DFT results

compound & case & theory & remark & stable charge across the gap of amorphous InGa3Zn2O8 [e] \\
\hline
O vacancy in the vicinity of the a-InGa$_{3}$Zn$_{2}$O$_{8}$/a-Al$_{2}$O$_{3}$ interface & 0.3 Å into the amorphous InGa3Zn2O8 from interface 1 & r2SCAN & one site in one model; shallow levels aren't counted; includes a wider rearrangement of the stack; a lower structure may be missing & 2 \\
Sn_Ga with added H near the a-HfO$_{2}$/a-InGa$_{3}$Zn$_{2}$O$_{8}$ interface & 1.4 Å into the amorphous InGa3Zn2O8 from interface 1 & HSE06 & one site in one model; shallow levels aren't counted; the passivant doesn't stay bonded at the defect; includes a wider rearrangement of the stack & 2 \\